Calculated properties

We ran PBE+D2 on a sheet of ZrNCl [R-3m] (1-layer-thick film) and found that its electron affinity is 4.8 eV.

When a sheet of 1T-PtSe2 (1-layer-thick film) is calculated with PBE+D3(BJ), the electron affinity is 4.3 eV.

We ran PBE0@PBE on GeSi2N4(010) [P2_1/m] (thickness t = 6.0 Å) and found that its electron affinity is 3.8 eV.

We ran HSE06@PBE on ZnO(10-10) (thickness t = 11.2 Å) and found that its electron affinity is 4.8 eV. In the lab, it shows an electron affinity of 4.6 eV (single crystal, (10-10) face, sputtered and annealed, extrapolated to time zero after annealing, ARUPS).

We ran DFT-PBE on ordered Ge0.5Si0.5O2(010) [Cmmm] (thickness t = 6.1 Å) and found that its electron affinity is 5.5 eV.

We ran DFT-HSE06 on a sheet of ordered PtS0.25Se1.75 (remark: doubtful) and found that its electron affinity is 4.1 eV.

We ran PBE+D3 on ordered ZnS0.6Se0.4(11-20) [R3m] (thickness t = 5.8 Å) and found that its electron affinity is 3.2 eV.

We ran DFT-r2SCAN on SiO2(100) [P2_1] (thickness t = 13.0 Å) and found that its electron affinity is 4.5 eV. When SiO2 (amorphous) is measured, the electron affinity is 0.9 eV (300 K, approximate).

When rutile SnO2(100) [P4_2/mnm] (thickness t = 7.2 Å) is calculated with revPBE, the electron affinity is 6.1 eV. Experimentally, SnO2 (P42/mnm) has an electron affinity of 4.8 eV.

We ran PBE+D3(BJ) on InP(110) (thickness t = 10.5 Å) and found that its electron affinity is 4.1 eV. Measurements on the (110) surface of InP (F-43m) find an electron affinity of 4.38 eV (single crystal, (110) face, photoelectric threshold minus gap).

We ran DFT-PBEsol on the (11-20) surface of Li4CaMgSi2 [R3m] (9.0 Å film) and found that its electron affinity is 3.3 eV.

When a sheet of AlBr3 [C2/m] (1-layer-thick film) is calculated with PBE+D3(BJ), the electron affinity is 3.0 eV.

When ordered Ga0.8Al0.2As0.8Sb0.2(100) [Imm2] (thickness t = 4.1 Å) is calculated with DFT-PBE, the electron affinity is 3.9 eV.

When GeSiN2O(010) [Cm] (thickness t = 9.0 Å) is calculated with PBE+D3, the electron affinity is 4.7 eV.

We ran HSE06@PBE on the (010) surface of NaLiY2Se4 [C2/m] (8.1 Å film) and found that its electron affinity is 2.5 eV.

We ran revPBE+D3(BJ) on ordered LiAgCl1.5Br0.5(11-20) [R3m] (thickness t = 3.8 Å) and found that its electron affinity is 2.9 eV.